Calculated properties

We ran PBE on Nd₂MgGe₂ (space group P4/mbm, No. 127) and found that its atomic volume is 24.6 Å³/atom.

When PdSn₂Bi (space group P-3m1, No. 164) is calculated with r²SCAN, the magnetization M is 0.00 μB/atom.

When TiOsSi (space group Ima2, No. 46) is calculated with r²SCAN, the ΔEf is -0.84 eV per atom.

When RbPt2Te2 (space group I4/mmm) (no spin) is calculated with r²SCAN, the crystal density is 8.71 g/cc, the energy of cohesion is 3.73 eV per atom and the DOS at EF is 0.78 per eV per atom.